First-principles data

AgPd2Te4 in Fd-3m
functional: r2SCAN+rVV10
DOS(EF) (with SOC): 0.54 per eV per atom